Computed values

LAK on r2SCAN geometries predicts that an In atom (bonded to 4 O at 2.02 to 2.08 Å) in a-InGaZnO4 cooled at a rate of 270 × 10¹² K/s (undefected host, quenched structure no. 7) (remark: such values missed their lab check, which had only other elements; a learned potential made the glass) has a ¹¹⁵In C_Q of 211 MHz.

r²SCAN predicts that an extra Ru atom in amorphous Ta39Al14N47 (relaxed from the largest voids, mean over sites) (remark: a learned potential made the glass) has a Bader charge of Ru at rest of -0.49 e, an atoms-in-molecules (AIM) volume of Ru at its stable site of 18.1 Å3, a magnetic moment of Ru at its equilibrium site of 0.0 Bohr magnetons and a nearest-neighbour distance from Ru at its equilibrium position of 2.07 Å.